Computed values

Formula  Symmetry  Case  Functional  Remark  Smallest-magnitude principal value of the ¹⁷⁷Hf hyperfine tensor [MHz]  ¹⁷⁷Hf A-tensor eigenvalue of intermediate magnitude [MHz]  ¹⁷⁷Hf A-tensor eigenvalue of largest magnitude [MHz]
monoclinic HfO2  P21/c  cobalt interstitial (Co_{i}), charge +3, spin 1, about Ci symmetry, nucleus: Hf with 7 O at 2.02 to 2.22 Å and 1 Co at 2.59 Å, 2.59 Å from the atom with the most spin, mean of 2 alike  HSE06 hybrid DFT  hardly checked against measurements for such a metal; the isotropic part lacks core polarization  -0.75  -1.50  -1.91